r²SCAN+rVV10 shifted to the HSE06 gap predicts that C4H4CdN4O6 in #14 has a threshold energy for direct absorption of 1 per micrometer of 4.89 eV, a calculated onset energy in excess of the band gap E_g of 0.62 eV, a threshold energy for direct absorption of 10 per micrometer of 5.11 eV, a direct-transition absorption coefficient α(589 nm) of 0.00 per μm and an ideal solar cell efficiency η (thickness L = 0.5 μm, direct absorption) of 0.0 %.

r²SCAN+rVV10 shifted to the HSE06 gap predicts that YAgCdCl6 in #163 has a threshold energy for direct absorption of 1 per micrometer of 4.82 eV, a calculated onset energy in excess of the band gap E_g of 0.52 eV, a threshold energy for direct absorption of 10 per micrometer of 5.27 eV, a direct-transition absorption coefficient α(589 nm) of 0.00 per μm and an ideal solar cell efficiency η (thickness L = 0.5 μm, direct absorption) of 0.0 %.

r²SCAN+rVV10 shifted to the HSE06 gap predicts that C7H9Cl3GaN in #2 has a threshold energy for direct absorption of 1 per micrometer of 4.78 eV, a calculated onset energy in excess of the band gap E_g of 0.00 eV, a threshold energy for direct absorption of 10 per micrometer of 4.81 eV, a direct-transition absorption coefficient α(589 nm) of 0.00 per μm and an ideal solar cell efficiency η (thickness L = 0.5 μm, direct absorption) of 0.0 %.

r²SCAN+U shifted to the HSE06 gap predicts that Ba2LuUO6 in #87 has a threshold energy for direct absorption of 1 per micrometer of 5.36 eV, a calculated onset energy in excess of the band gap E_g of 1.30 eV, a threshold energy for direct absorption of 10 per micrometer of 5.54 eV, a direct-transition absorption coefficient α(589 nm) of 0.00 per μm and an ideal solar cell efficiency η (thickness L = 0.5 μm, direct absorption) of 0.0 %.

r²SCAN+rVV10 shifted to the HSE06 gap gives CsKNaCl3 in #11 a threshold energy for direct absorption of 1 per micrometer of 6.25 eV, a calculated onset energy in excess of the band gap E_g of 0.19 eV, a threshold energy for direct absorption of 10 per micrometer of 7.15 eV, a direct-transition absorption coefficient α(589 nm) of 0.00 per μm and an ideal solar cell efficiency η (thickness L = 0.5 μm, direct absorption) of 0.0 %.

r²SCAN shifted to the HSE06 gap predicts that NaYO2 (sodium yttrium oxide) in #15 has a threshold energy for direct absorption of 1 per micrometer of 5.98 eV, a calculated onset energy in excess of the band gap E_g of 0.02 eV, a threshold energy for direct absorption of 10 per micrometer of 6.33 eV, a direct-transition absorption coefficient α(589 nm) of 0.00 per μm and an ideal solar cell efficiency η (thickness L = 0.5 μm, direct absorption) of 0.0 %.

r²SCAN shifted to the HSE06 gap gives SrGaCmO4 in #107 a threshold energy for direct absorption of 1 per micrometer of 5.24 eV, a calculated onset energy in excess of the band gap E_g of 0.29 eV, a threshold energy for direct absorption of 10 per micrometer of 5.63 eV, a direct-transition absorption coefficient α(589 nm) of 0.00 per μm and an ideal solar cell efficiency η (thickness L = 0.5 μm, direct absorption) of 0.0 %.

r²SCAN+U shifted to the HSE06 gap gives MnHf4(PO4)6 in R-3 a threshold energy for direct absorption of 1 per micrometer of 6.86 eV, a calculated onset energy in excess of the band gap E_g of 0.81 eV, a threshold energy for direct absorption of 10 per micrometer of 7.25 eV, a direct-transition absorption coefficient α(589 nm) of 0.00 per μm and an ideal solar cell efficiency η (thickness L = 0.5 μm, direct absorption) of 0.0 %.

r²SCAN+rVV10 shifted to the HSE06 gap gives SrCa2Se3 in #71 a threshold energy for direct absorption of 1 per micrometer of 3.78 eV, a calculated onset energy in excess of the band gap E_g of 0.79 eV, a threshold energy for direct absorption of 10 per micrometer of 3.96 eV, a direct-transition absorption coefficient α(589 nm) of 0.00 per μm and an ideal solar cell efficiency η (thickness L = 0.5 μm, direct absorption) of 0.3 %.

r²SCAN+U shifted to the HSE06 gap predicts that LiCrBO3 in #2 has a threshold energy for direct absorption of 1 per micrometer of 3.85 eV, a calculated onset energy in excess of the band gap E_g of 0.16 eV, a threshold energy for direct absorption of 10 per micrometer of 6.19 eV, a direct-transition absorption coefficient α(589 nm) of 0.00 per μm and an ideal solar cell efficiency η (thickness L = 0.5 μm, direct absorption) of 0.2 %.

r²SCAN+U shifted to the HSE06 gap gives CaMn(BO3)2 in #148 a threshold energy for direct absorption of 1 per micrometer of 3.85 eV, a calculated onset energy in excess of the band gap E_g of 0.07 eV, a threshold energy for direct absorption of 10 per micrometer of 3.86 eV, a direct-transition absorption coefficient α(589 nm) of 0.00 per μm and an ideal solar cell efficiency η (thickness L = 0.5 μm, direct absorption) of 0.2 %.

r²SCAN shifted to the HSE06 gap gives In2SiF6 in #186 a threshold energy for direct absorption of 1 per micrometer of 4.66 eV, a calculated onset energy in excess of the band gap E_g of 0.00 eV, a threshold energy for direct absorption of 10 per micrometer of 4.73 eV, a direct-transition absorption coefficient α(589 nm) of 0.00 per μm and an ideal solar cell efficiency η (thickness L = 0.5 μm, direct absorption) of 0.0 %.